Calculated properties

With optB86b-vdW on r2SCAN geometries, we obtain for dissolved Bi in NbN (P-6m2) (rich limits set by the pure elements or spontaneous vacancies, ignoring other compounds) (remark: the same calculation in r2SCAN missed its lab check) an equilibrium activation energy of diffusion by Nb vacancies, from its most stable site (Nb-rich) of 6.21 eV and an equilibrium activation energy of diffusion by Nb vacancies, from its most stable site (N-rich) of 3.54 eV.
With optB86b-vdW on r2SCAN geometries, we obtain for solute Mn atoms in NbC (Fm-3m) (rich limits from the elemental reference phases or the onset of spontaneous vacancy formation, neglecting secondary compound phases) (remark: the same calculation in r2SCAN missed its lab check; this route is in doubt) an equilibrium activation energy of diffusion by Nb vacancies, from its most stable site (Nb-rich) of 7.75 eV, an equilibrium activation energy of diffusion by C vacancies, from its most stable site (Nb-rich) of 4.74 eV, an equilibrium activation energy of diffusion by Nb vacancies, from its most stable site (C-rich) of 7.63 eV and an equilibrium activation energy of diffusion by C vacancies, from its most stable site (C-rich) of 5.12 eV.